Simulation summary

Compound; Symmetry; System; Theory; Remark; Result
K4SiGeP4; #23; +2% uniaxial strain along [001], other dimensions held; DFT-r2SCAN; -; calculated Eg (direct) 1.753 eV
CsScGeBr6; #149; +1.5% shear strain between [11-20] and [0001]; DFT-r2SCAN; without LO-TO splitting; highest-frequency Γ mode without LO–TO splitting 253 cm⁻¹
Ba3FeBi2O9 (barium iron bismuth oxide); #164; -; DFT-HSE06; -; mean atomic volume 14.8 Å3/atom
MgHg4STe4; #119; -; DFT-HSE06; -; calculated band gap 0.50 eV
gallium(I) chloride; #63; -; rVV10; -; "lattice parameter a 3.797 Å; lattice constant c 4.821 Å; theoretical density 3.388 g/cm³; mean nearest-neighbor separation 2.466 Å; average distance from Cl to its 2 nearest neighbors 2.466 Å"
Mg4SSe2Te; #115; -; DFT-PBEsol; without LO-TO splitting; highest-frequency Γ mode without LO–TO splitting 334 cm⁻¹
Mg3ZnO4 (magnesium zinc oxide); #221; -1.5% uniaxial strain along [111]; DFT-HSE06; -; calculated Eg (direct) 5.306 eV
Zn3Cd2In2S8 (zinc cadmium indium sulfide); #22; -3.6% biaxial strain in the (001) plane; DFT-r2SCAN; -; lowest zone-center optical phonon frequency (negative if imaginary) 35.43 cm⁻¹